First-principles data

r²SCANh predicts that BiLaO4 [P21/c] has a calculated gap between filled and empty levels of 2.188 eV.